Computed values

Task: estimate the r²SCAN+rVV10 result for a substrate-free Hf0.5Zr0.5O2 film with a thickness of 6 cation layers, cut parallel to the (010) plane of the polar Pca21 crystal (polar axis: c, ordering: alternate Hf and Zr planes, adsorbate loading per face: 2 HCl per 27 Å²) (remark: not checked against measurements; sensitive to the arrangement of H; the k-mesh can miss a band edge).
Answer: VBM depth below the mean vacuum level of the two faces 8.05 eV, electron affinity χ (two-surface average) 4.21 eV and calculated band gap (counting any surface states) 3.85 eV